DFT (r2SCAN) run on InBr in Cmcm, (111) surface finished: γ_surf = 0.11 J m⁻²
DFT (r2SCAN) run on orthorhombic Ba10Au5Al(101) surface in #42 finished: γ_surf = 0.34 J m⁻²
r2SCAN+U run on orthorhombic FeSnO3F in #38 finished: ΔH_f = -2.01 eV/atom
DFT (r2SCAN) run on tetragonal SrNiAl3 in #107 finished: K_0 = 73 GPa
DFT (r2SCAN) run on rhombohedral ordered Zr0.75Ti0.25N(01-15) surface in #166 finished: vacuum work function = 2.72 eV
DFT (r2SCAN) run on SrCaMn2Bi2H2 in P4mm, (001) surface (remark: may be polar) finished: γ_surf = 1.05 J m⁻²
DFT (r2SCAN) run on hexagonal Zr2BAs in #194 finished: modulus of rigidity = 90 GPa, tensile modulus = 224 GPa
DFT (r2SCAN) run on rhombohedral Fe3CoGe4 in #146 finished: K_0 = 133 GPa